Simulation summary

At the PBEsol on r2SCAN+rVV10 geometries level, a free-standing rutile (P42/mnm) TiO2(110) slab with 4 cation layers (2×1 in-plane cell, uptake of 2 NH3 per face per 38 Å²) (remark: not checked against measurements; these methods wrongly put other TiO2 phases below rutile) shows a total energy referenced to the bulk P42/mnm rutile phase and isolated NH3 molecules (T = 0 K) of -23.8 meV per cation.